| crystal | symmetry | system | theory | remark | result |
|---|---|---|---|---|---|
| the reaction C2H6* → C2H5* + H* on Si-terminated ZrSi2(021) (axes c < a < b) | - | - | r2SCAN+rVV10//rev-vdW-DF2 | not checked against measurements | surface reaction energy ΔE, each adsorbate in its own cell -0.96 eV |
| gas-phase dissociation InMe2(CH2tBu)⁺ → InMe(CH2tBu)⁺ + CH3 | - | - | ωB97M-V//ωB97X-D3(BJ) | not checked against measurements | D(0 K) 0.70 eV |
| Rh thermal ALD process [RhCl(CO)2]2/Si2H6 on Rh(111) | - | doses: 10 Pa for 2 s then 100 Pa for 10 s, with 5 s purges | a mean-field microkinetic model on rev-vdW-DF2 (worse than guessing on published processes) | this model missed its lab check; the model has no sink for the precursor's carbon, so any that stays limits growth; some by-products' volatility is assumed; by-products leave only because the model's crowding weakens their binding; unlimited, CVD-like growth from an endless supply of gas | net Rh GPC at 300 °C 55 atoms/nm²; net Rh GPC at 400 °C 320 atoms/nm² |
| amorphous HfO2 with 6.7 OH per nm² | - | dimethylbis(methylcyclopentadienyl)hafnium adsorbed, 1.19 nm² cell, gas at 10 Pa | transition-state theory on rev-vdW-DF2//r2SCAN+rVV10 | not checked against measurements; crowded by its periodic images; one patch of a glass that a learned potential made | log10 θ_mol,eq (fractional, non-reactive) at 250 °C -3.9 |
| wurtzite GaN with Sc on 4.17% of the cation sites | - | stress-free, one quasi-random Ga46Sc2N48 cell, uniform polarization reversal through the layered hexagonal structure | r2SCAN+rVV10 | - | Ps along c (ΔP/2) 132.4 μC/cm²; mean displacement of the anion sublattice relative to the cation sublattice 1.271 Å; Z* of an anion averaged over its travel -2.97 e |
| wurtzite AlN | - | Se_N center, in its lowest form at each charge | r²SCAN | not checked against measurements | V_rel (q = 0) 18.3 Å^3; slope of the defect formation energy versus biaxial strain in the (001) plane (tensile positive) for charge state 0 -323 meV/%; rate of change of the formation energy with uniaxial-stress tensile strain along [100], q = 0, lowest value over orientations -120 meV/%; dE_f/dε for uniaxial stress ∥ [100] (ε > 0 in tension, q = 0, max. over orientations) -105 meV/% |
| reaction Cu(iPr-amd)* → Cu* + iPr-amd* on Al-terminated θ-CuAl2(001) | - | iPr-amd: N,N'-diisopropylacetamidinate | harmonic transition-state theory on optB88-vdW//rev-vdW-DF2 | the same calculation in rev-vdW-DF2 missed its lab check on barriers; the saddle has no imaginary mode on a rigid slab | 200 °C forward rate constant, log10(k/s⁻¹) 6.4; 300 °C forward rate constant, log10(k/s⁻¹) 7.4; 400 °C forward rate constant, log10(k/s⁻¹) 8.2; log10 of the reactive sticking coefficient at 300 °C 0.0 |
| ligand-exchange equilibrium [TaO(OH)3(H2O)2] + H3PO4 ⇌ [Ta(HPO4)(OH)3(H2O)2] + H2O in water | - | ligand, in any protonation state: phosphate | PBE0-D3(BJ)/SMD//B3LYP-D4 with 12 explicit outer waters | not checked against measurements, and ωB97M-V/SMD's mean absolute error on binding constants is 1.8 log units | log K at 25 °C 5.8 |
| gas-phase dissociation Si(OH)3(OMe) → Si(OH)3 + OCH3 | - | - | r2SCAN-D4//ωB97X-D3(BJ) | not checked against measurements | bond dissociation energy at 0 K 4.94 eV |
| the reaction Al(N(CH3)2)3* + RuCl4* → Al(N(CH3)2)3Cl* + RuCl3* on Al-terminated RuAl(100) | - | - | harmonic transition-state theory on RPBE//rev-vdW-DF2 | a bond is so stretched that an adsorbate may be little more than its pieces; the barrier may be too low, as DFT didn't follow the whole path; only an estimate, as no saddle converged | log₁₀(k_−1/s⁻¹), reverse step, per site with θ = 1 for each reacting adsorbate, T = 300 °C 7.8 |
| cubic RhAl | Pm-3m | free-standing 0.63 nm thick (110) film, 3 atomic layers, with 8 N atoms/nm² adsorbed in an ordered layer on the top face | r²SCAN | magnetic here, unlike the bulk, perhaps spuriously; the adsorbed layer is unstable against desorbing as molecules | N height above the topmost atom of the film 0.77 Å; smallest N adatom–Al nearest-neighbour separation 1.81 Å; smallest N adatom–Rh nearest-neighbour separation 1.99 Å |
| Si3N4/GaN(1-100) interface | - | mean line of the regular Ga atoms inside the GaN in a stack | PBEsol on HSE06 geometries | one small model of the interface | standard deviation of per-atom Ga 2p shifts in the initial-state approximation 0.07 eV |